Calculated properties

- MgGe2As2S2 (#164): a calculation of masses (PBEsol's bands fitted to HSE06's, without spin-orbit coupling) assured density-of-states mass of the electrons in HSE06 1.29 mₑ, limited density-of-states mass of the electrons in HSE06 1.29 mₑ
- GePH (#156): a calculation of masses (PBEsol's bands fitted to HSE06's, with spin-orbit coupling) assured density-of-states mass of the electrons in HSE06 1.18 mₑ
- ZrSeS (#164): a calculation of masses (PBEsol's bands fitted to HSE06's, without spin-orbit coupling) assured density-of-states mass of the electrons in HSE06 1.96 mₑ
- Ba2ZnN2 (#139): DFT-HSE06 assured density-of-states mass of the electrons in HSE06 1.23 mₑ, complexity factor of the holes in HSE06 1.2, density-of-states mass of the holes in HSE06 0.94 mₑ, hole mass in HSE06, in the lightest direction 0.62 mₑ, hole mass in HSE06, in the heaviest direction 2.36 mₑ, least vertical distance from the holes' band to the next, near its edge, in HSE06 0.13 eV